Computed values

At the hybrid DFT (HSE06) level, monoclinic F1 H4 N1 O4 S1 Sn1 [P2₁/c] shows a calculated band-gap energy of 5.3 eV. At the DFT (r2SCAN) level, Zr2TaAl [P4/mmm] shows a calculated band-gap energy of 0.0 eV. According to hybrid DFT (HSE06), monoclinic Li2 Sb1 Se4 Tb1 [P2/m] (remark: 4f levels left out) has a calculated band-gap energy of 1.6 eV. According to hybrid DFT (HSE06), orthorhombic Ca3 H2 Sn1 [Cmcm] has a calculated band-gap energy of 0.6 eV. At the DFT (r2SCAN) level, trigonal Ba1 Bi1 O6 Ru1 [P312] shows a calculated band-gap energy of 0.9 eV. According to r2SCAN+U, monoclinic Cl2 F2 Fe1 K2 [C2/m] has a calculated band-gap energy of 3.8 eV. At the hybrid DFT (HSE06) level, orthorhombic Cs4 F10 Fe3 [Cmce] shows a calculated band-gap energy of 3.8 eV. At the hybrid DFT (HSE06) level, monoclinic Ba3 Ga1 I2 [C2/m] shows a calculated band-gap energy of 0.0 eV. According to DFT (r2SCAN), monoclinic Au2 La3 Rh1 [C2/m] has a calculated band-gap energy of 0.0 eV. According to hybrid DFT (HSE06), triclinic C₃₆H₃₆Fe₂O₂S₂Sn [P1] has a calculated band-gap energy of 4.4 eV. According to DFT (r2SCAN), cubic Au1 Cu1 Mg1 Sc1 [F-43m] has a calculated band-gap energy of 0.0 eV. At the r2SCAN+rVV10 level, tetragonal Ca1 Ga1 O1 Sr2 [P4/mmm] shows a calculated band-gap energy of 0.0 eV. According to hybrid DFT (HSE06), infinite-layer SrFeO₂ [P4/mmm] has a calculated band-gap energy of 1.9 eV. At the hybrid DFT (HSE06) level, rhombohedral Ba4 Cl10 Pb1 [R-3m] shows a calculated band-gap energy of 5.5 eV. At the hybrid DFT (HSE06) level, rhombohedral Ca1 O6 Rb2 Se2 [R-3m] shows a calculated band-gap energy of 5.1 eV. According to hybrid DFT (HSE06), monoclinic Ag1 F6 Pt1 [C2/m] has a calculated band-gap energy of 1.5 eV. According to hybrid DFT (HSE06), trigonal Fe1 H8 Pu1 Zn2 [P-3m1] has a calculated band-gap energy of 0.0 eV. According to r2SCAN+rVV10, monoclinic K2 Pb2 Se6 U1 [C2/m] has a calculated band-gap energy of 0.8 eV. At the r2SCAN+rVV10 level, monoclinic I4 Mg1 Pb1 [C2/m] shows a calculated band-gap energy of 2.9 eV. According to DFT (r2SCAN), hexagonal Au1 C2 Sb1 Zr4 [P-6m2] has a calculated band-gap energy of 0.0 eV. According to hybrid DFT (HSE06), tetragonal P1 Se4 Y5 [I4/mmm] has a calculated band-gap energy of 0.0 eV. At the DFT (r2SCAN) level, Mn5Si [Amm2] shows a calculated band-gap energy of 0.0 eV. At the DFT (r2SCAN) level, tetragonal Ce2 S5 [P4₂/nmc] shows a calculated band-gap energy of 0.0 eV. At the hybrid DFT (HSE06) level, trigonal Mg1 O8 Rb1 Ru2 [P-3] shows a calculated band-gap energy of 0.0 eV.